First-principles data

## Ba2YCu3O8 (P4/mmm), under 8 GPa pressure
r²SCAN results
change in volume: -4.811 %

## La2S2Te (I4/mmm), at 2 GPa
GGA-PBEsol results
change in volume: -4.425 %

## MgAl2ZrO6 (R32), under 3 GPa pressure
GGA-PBE results
change in volume: -1.552 %

## GeSi5N8 (R-3m), under 9 GPa pressure
GGA-PBEsol results
change in volume: -2.799 %

## Nb2VN3 (P-6m2), under 4 GPa pressure
LDA results
change in volume: -1.103 %

## GaAlO3 (R-3), under 8 GPa pressure
GGA-PBE results
change in volume: -3.414 %

## paraelectric LiNbO3 (R-3c), at 12 GPa
GGA-PBEsol results
change in volume: -6.441 %

## Mg2Cd4S3Se3 (P3m1), under 4 GPa pressure
r²SCAN results
change in volume: -6.080 %

## HgSiN2 (P3m1), under 5 GPa pressure
GGA-PBE results
change in volume: -3.362 %

## Pb2HfSnO6 (P4/mmm), at 5 GPa
GGA-PBE results
change in volume: -2.921 %

## Ga2AlN3 (P3m1), under 12 GPa pressure
GGA-PBE results
change in volume: -5.748 %

## Tl3Al (P-6m2), at 1 GPa
GGA-PBE results
change in volume: -3.092 %

## ScYLu2O6 (R32), under 6 GPa pressure
GGA-PBEsol results
change in volume: -3.896 %

## K2ReF4Cl2 (P4/mmm), under 4.5 GPa pressure
GGA-PBE results
change in volume: -18.70 %

## MnFe2Al (I4/mmm), under 6 GPa pressure
GGA-PBEsol results
change in volume: -2.463 %

## CoCuAl2 (P4/mmm), at 8 GPa
GGA-PBE results
change in volume: -4.960 %

## 4H-carborundum (P6_3mc), under 6 GPa pressure
GGA-PBEsol results
change in volume: -2.534 %

## RbNaO (P4/nmm), under 1.5 GPa pressure
GGA-PBEsol results
change in volume: -7.200 %

## Pb2BiNbO6 (P4/mmm), under 2 GPa pressure
r²SCAN results
change in volume: -1.520 %

## Al3B5N8 (P3m1), under 2 GPa pressure
r²SCAN+D3(BJ) results
change in volume: -4.276 %

## PdNi3Si2 (P-3m1), at 3 GPa
GGA-PBE results
change in volume: -1.573 %

## Bi2CdS4 (I-42d), at 2 GPa
GGA-PBE results
change in volume: -4.405 %

## NaInTe2 (I4/mcm), under 2 GPa pressure
r²SCAN results
change in volume: -7.343 %

## Pb2Cd3ZnSe6 (P4/mmm), under 1 GPa pressure
r²SCAN results
change in volume: -1.625 %

## WMoIrO9 (P4mm), under 3 GPa pressure
GGA-PBEsol results
change in volume: -1.268 %

## rutile (titanium(IV) oxide), under 7.5 GPa pressure
GGA-PBE results
change in volume: -3.333 %

## HfNi2Si2 (I4/mmm), at 3 GPa
GGA-PBE results
change in volume: -1.647 %

## Li4NbO4 (I4/m), under 4 GPa pressure
GGA-PBEsol results
change in volume: -4.490 %

## Cu2SSe (P-6m2), under 12 GPa pressure
GGA-PBE results
change in volume: -11.82 %

## hafnium(IV) silicate (P-42_1m), under 5 GPa pressure
r²SCAN results
change in volume: -1.902 %

## Y2InGaO6 (R3), under 16 GPa pressure
r²SCAN results
change in volume: -8.086 %

## Ti8Mo4CN3 (P-3m1), under 4 GPa pressure
r²SCAN results
change in volume: -1.885 %